First-principles data

compound & space group & system & method & electron work function [eV] \\
\hline
La$_{2}$Mn$_{3}$Cu$_{9}$P$_{7}$ & P$\bar{6}$ & (11$\bar{2}$0) slab, MnCu termination above Cu & r2SCAN & 4.03 \\
PrPdSn & P$\bar{6}$2m & (11$\bar{2}$1) slab, PdSn termination above Pr & r2SCAN & 3.99 \\
VMo2O6 & P42/mnm & (001) surface, ending in VO2 over Mo & r2SCAN & 3.91 \\
BaPt$_{4}$Si$_{4}$ & I4/m & (100) slab, half a layer of Ba termination above 2 Si & r2SCAN & 2.93 \\